[HSE06 on r2SCAN geometries] amorphous form of InGaZnO₄, Ga atom (bonded to 5 O; to 6 O without the defect; 2.34 Å from the defect) at an O vacancy (charge +2; the missing O was bonded to 2 In and 2 Ga; nearest metals Ga at 2.2 Å, In at 2.3 Å, Ga at 2.3 Å, In at 2.7 Å and Zn at 3.0 Å) (remark: such values missed their lab check; a learned potential made the glass; includes a lasting rearrangement of the glass): nuclear quadrupole coupling constant C_Q of ⁷¹Ga = 18.4 MHz